First-principles data

compound & space group & system & theory & remark & result \\
\hline
C (carbon) & Fd$\bar{3}$m, no. 227 & CTB on (111), free-electron density of 2×10²⁰ /cm³ & HSE06 on r²SCAN geometries & not checked against measurements; the cell has little or no gap & fault energy per unit area 140 mJ/m² \\
Os & P63/mmc & I1 stacking fault on (0001), under 3% tensile strain along the plane's normal, counting the work against that constant stress & RPBE on r²SCAN geometries & not checked against measurements & fault energy per unit area 282 mJ/m² \\
SiC & P63mc & double Shockley stacking fault (6,2) on (0001), 4H polytype, Zhdanov numbers counted towards the Si face, with 2×10²⁰ free holes per cm³ & LDA on r²SCAN geometries & not checked against measurements & fault energy per unit area 19.2 mJ/m² \\
BAs (boron arsenide) & F$\bar{4}$3m, no. 216 & CTB on (111), rotation twin, electron density of 2×10²⁰ /cm³ in the conduction band & HSE06 on r²SCAN geometries & not checked against measurements; the cell has little or no gap & fault energy per unit area 18.7 mJ/m² \\
W & Im-3m & coherent twin boundary on (112), under 2% tensile biaxial strain in the plane & PBEsol on r²SCAN geometries & not checked against measurements & fault energy per unit area 783 mJ/m² \\
AlAs (aluminum arsenide) & F$\bar{4}$3m, no. 216 & laterally shifted antiphase boundary on (110), after in-plane rigid-body translation from the ideal configuration & r2SCAN meta-GGA & not checked against measurements & fault energy per unit area 631 mJ/m² \\
GaN & F-43m & coherent twin boundary on (111), a rotation twin & HSE06 on r²SCAN geometries & not checked against measurements & fault energy per unit area -35.9 mJ/m² \\
InN (indium nitride) & P6$_3$mc, no. 186 & I1-type BSF on (0001), ε$_{xx}$ = ε$_{yy}$ = −2%, with x and y in the plane & HSE06 on r²SCAN geometries & not checked against measurements & fault energy per unit area 38.9 mJ/m² \\
CdTe (cadmium telluride) & F$\bar{4}$3m, no. 216 & CTB on (111), rotation twin, electron density of 10×10²⁰ /cm³ in the conduction band & LDA on r²SCAN geometries & not checked against measurements & fault energy per unit area 14.6 mJ/m² \\
ZnTe (zinc telluride) & F$\bar{4}$3m, no. 216 & CTB on (111), rotation twin, +3% strain along the plane normal (tension positive), mechanical work at that constant stress taken into account & LDA on r²SCAN geometries & not checked against measurements & fault energy per unit area 8.2 mJ/m² \\
Be (beryllium) & P6$_3$/mmc, no. 194 & CTB on (10$\bar{1}$2) & PBEsol on r²SCAN geometries & not checked against measurements & fault energy per unit area 703 mJ/m² \\
intrinsic stacking fault (ISF) on (111) in random fcc Ag$_{0.75}$Cu$_{0.25}$ & - & unsegregated & RPBE on r²SCAN geometries & the same calculation in r2SCAN missed its lab check & stacking fault energy 14.0 mJ/m² \\